Sr2GeO4 in Ama2, -3% biaxial strain in the (010) plane
functional: r²SCAN
mean atomic volume: 15.3 Å³/atom

NbAlPb2O6 in Fm-3m, no. 225
functional: GGA-PBEsol
orientationally averaged electronic relative permittivity εr,∞: 6.861
long-wavelength index of refraction (isotropic average): 2.619
extraordinary minus ordinary refractive index: 0.000